Computed values

Compound; Symmetry; System; Functional; Remark; Result
La4AsSe3; Cmmm; -; r2SCAN+rVV10; -; "hyperbolic spectral bandwidth Δ(ħω) 0.00 eV; mean imaginary dielectric constant ε₂ due to interband transitions at wavelengths of 800 to 2500 nm 1.8"
Ba2MnO4; Pnma; -; r2SCAN+U; -; "minimum manganese–oxygen bond distance d_min 1.74 Å; minimum barium–oxygen bond distance d_min 2.63 Å"
GdAgSe2; I41md; -; DFT-HSE06; -; computed direct band gap 1.45 eV
Sr2H3I; P-3m1; -; DFT-r2SCAN; -; "in-plane (ab) hole effective mass 0.28 m_e; hole effective mass along [001] 5.9 m_e"
K3Re2OBr10; I422; -; r2SCAN+rVV10; -; "K 3p PDOS per atom integrated over occupied states 6.0; band center ε_3p − E_VBM of occupied K states -13.19 eV; Re 5d PDOS per atom integrated over occupied states 5.0; band center ε_5d − E_VBM of occupied Re states -3.47 eV; O 2p PDOS per atom integrated over occupied states 4.6; band center ε_2p − E_VBM of occupied O states -6.66 eV"
Mo2Ni3Ge; P63/mmc; -; DFT-r2SCAN; -; enthalpy of formation -0.18 eV per atom
La8Ge5As; I-4; -; DFT-r2SCAN; -; electronic DOS at the Fermi energy 0.80 per eV per atom
BiAuOSe; P21; -; DFT-HSE06; -; "computed direct band gap 1.85 eV; computed band gap with SOC 1.58 eV; computed smallest direct gap including spin–orbit coupling (SOC) 1.60 eV"
TlTiVO6; P42nm; -; DFT-r2SCAN; -; electron effective mass 1.50 m_e
Ba2Pd6GaAs; R-3m; -; DFT-r2SCAN; -; "free-carrier plasma frequency 0.91 eV; rms band velocity at the Fermi level 2.35 ×10⁵ m/s; ρλ 175 ×10⁻¹⁶ Ω m²; minimum plasma energy ħω_p 0.76 eV; maximum Drude plasma frequency 0.98 eV; figure of merit ρλ along the optimal transport axis 159 ×10⁻¹⁶ Ω m²"
SrPd3Sn2; P6/mmm; -; DFT-r2SCAN; -; "wavelength of the dip in reflectivity 540 nm; minimum reflectance of the dip 44 %"
Ba7EuIr2O12; R32; 151Eu Mössbauer spectrum; DFT-r2SCAN; -; isomer shift (IS) at the Eu site relative to EuF3 -2.1 mm/s
ScGe (scandium monogermanide); Cmcm; -; DFT-r2SCAN; metallic, and in good metals electrons carry most of the heat; "Wiedemann–Franz estimate of κ_e at T = 300 K 34 W/m-K; B/G 1.53; longitudinal speed of sound 5.97 km s⁻¹; v_t 3.53 km s⁻¹; mean sound velocity v_m 3.91 km s⁻¹; θ_D 436 K; minimum lattice thermal conductivity κ_min 1.0 W/m-K"
Li2BiNpTe4; P2/m; -; r2SCAN+rVV10; -; "mean Bader basin volume V_Bader of Li 4.3 Å3; mean Bader basin volume V_Bader of Bi 26.0 Å3; mean Bader basin volume V_Bader of Np 23.6 Å3; mean Bader basin volume V_Bader of Te 44.7 Å3"
Li2CdP4O12; Pnma; -; DFT-r2SCAN; -; splitting of the top two valence bands 0.00 eV
MnS6Br2; C2/m; -; r2SCAN+rVV10 shifted to the HSE06 gap; -; "index of refraction at 589 nm almost perpendicular to the ab-plane 2.18; n(589 nm) at 4° from the a axis 2.48; RI at 589 nm (along b) 2.55"
Ba2ZnGa4Si3; P-4m2; -; DFT-r2SCAN; -; average volume per atom 21.6 Å³ per atom
Ta6Fe5Ni; Immm; -; DFT-r2SCAN; -; "density of states at the Fermi level with spin-orbit coupling 0.66 per eV per atom; cohesive energy including spin-orbit coupling 6.11 eV per atom"
SrIrPdGa2; I-4m2; -; DFT-r2SCAN; -; "bare conduction-electron plasma energy E_p 4.23 eV; minimum unscreened ħω_p over polarizations 3.73 eV; lowest plasmon energy 6.35 eV; −ε_1/ε_2 at 633 nm 0.26; percentage of solar radiation absorbed by an opaque slab 41 %; visible transmittance T_vis at a film thickness of 10 nm 28 %"
K5PtAuO2; P4/mmm; -; r2SCAN+rVV10; -; enthalpy of formation -0.82 eV per atom
Cs3Cr2SnCl9; C2; -; DFT-HSE06; -; largest magnitude of the magnetisation integrated over one Cr-centred atomic sphere 3.45 μ_B
Er4Pt9Al24; P-1; -; DFT-r2SCAN; -; average volume per atom 16.8 Å³ per atom
C24H10Cr2F4O10P2; P-1; -; r2SCAN+rVV10; -; electron effective mass 8.70 m_e
Li2Ti6O13; C2/m; -; DFT-r2SCAN; -; electron effective mass 9.80 m_e